First-principles data

compound & system & method & remark & E_CBM − ε(+1/-1) for the lowest-energy site at each q (hydride only at q = -1) [eV] & (+1/-1) charge transition level below the conduction band minimum, between the most stable site of each charge state [eV] \\
\hline
H_i in low-density a-InGaZnO4 (ρ = 4.75 g/cm³) & 168-atom sample no. 7 & HSE06 hybrid DFT & a learned potential made the glass; not checked against measurements; the RPA puts such levels lower in energy & -0.64 & -0.06 \\